First-principles data

DFT (r2SCAN) gives Sr2HfTiO6 (Fm-3m) a bulk over shear modulus of 1.65, a longitudinal sound speed of 7.16 km/s, a transverse sound speed of 4.14 km/s, a mean sound speed of 4.60 km/s, a Debye temperature of 584 K and a minimum lattice thermal conductivity of 1.6 W/(m K).

DFT (r2SCAN) gives Ba3Mg4Ge4 (Immm) a bulk over shear modulus of 1.32, a longitudinal sound speed of 4.39 km/s, a transverse sound speed of 2.69 km/s, a mean sound speed of 2.97 km/s, a Debye temperature of 297 K and a minimum lattice thermal conductivity of 0.61 W/(m K).

r2SCAN+rVV10 gives C9H4MnN2O4 (P21/c) a bulk over shear modulus of 2.59, a longitudinal sound speed of 4.84 km/s, a transverse sound speed of 2.44 km/s, a mean sound speed of 2.74 km/s, a Debye temperature of 379 K and a minimum lattice thermal conductivity of 1.2 W/(m K).

DFT (r2SCAN) gives Ag2PdF5 (C2/c) a bulk over shear modulus of 4.08, a longitudinal sound speed of 3.63 km/s, a transverse sound speed of 1.56 km/s, a mean sound speed of 1.76 km/s, a Debye temperature of 216 K and a minimum lattice thermal conductivity of 0.64 W/(m K).

DFT (r2SCAN) predicts that La3Rh2B2P3 (I4/mmm) (remark: metallic, and in good metals electrons carry most of the heat) has a bulk over shear modulus of 2.30, a longitudinal sound speed of 5.24 km/s, a transverse sound speed of 2.75 km/s, a mean sound speed of 3.07 km/s, a Debye temperature of 340 K and a minimum lattice thermal conductivity of 0.82 W/(m K).

DFT (r2SCAN) gives DyAgSb2 (P4/nmm) (remark: metallic, and in good metals electrons carry most of the heat) a bulk over shear modulus of 2.17, a longitudinal sound speed of 3.64 km/s, a transverse sound speed of 1.94 km/s, a mean sound speed of 2.17 km/s, a Debye temperature of 223 K and a minimum lattice thermal conductivity of 0.50 W/(m K).

DFT (r2SCAN) predicts that RuAuZn (P4/nmm) (remark: metallic, and in good metals electrons carry most of the heat) has a bulk over shear modulus of 3.30, a longitudinal sound speed of 4.22 km/s, a transverse sound speed of 1.96 km/s, a mean sound speed of 2.21 km/s, a Debye temperature of 267 K and a minimum lattice thermal conductivity of 0.75 W/(m K).

r2SCAN+rVV10 gives C6H14CuN2O6 (P21) a bulk over shear modulus of 1.95, a longitudinal sound speed of 4.30 km/s, a transverse sound speed of 2.37 km/s, a mean sound speed of 2.64 km/s, a Debye temperature of 391 K and a minimum lattice thermal conductivity of 1.2 W/(m K).

r2SCAN+U predicts that MnVO4 (Imma) has a bulk over shear modulus of 1.80, a longitudinal sound speed of 7.10 km/s, a transverse sound speed of 4.02 km/s, a mean sound speed of 4.47 km/s, a Debye temperature of 606 K and a minimum lattice thermal conductivity of 1.8 W/(m K).

DFT (r2SCAN) gives Sc4Co7Ge6 (Im-3m) (remark: metallic, and in good metals electrons carry most of the heat) a bulk over shear modulus of 1.41, a longitudinal sound speed of 6.23 km/s, a transverse sound speed of 3.76 km/s, a mean sound speed of 4.16 km/s, a Debye temperature of 514 K and a minimum lattice thermal conductivity of 1.3 W/(m K).

DFT (r2SCAN) predicts that CaNbF7 (P21/m) has a bulk over shear modulus of 2.46, a longitudinal sound speed of 4.94 km/s, a transverse sound speed of 2.54 km/s, a mean sound speed of 2.84 km/s, a Debye temperature of 369 K and a minimum lattice thermal conductivity of 1.1 W/(m K).

DFT (r2SCAN) predicts that RbH2I3O9 (P1) has a bulk over shear modulus of 1.78, a longitudinal sound speed of 3.02 km/s, a transverse sound speed of 1.71 km/s, a mean sound speed of 1.90 km/s, a Debye temperature of 229 K and a minimum lattice thermal conductivity of 0.59 W/(m K).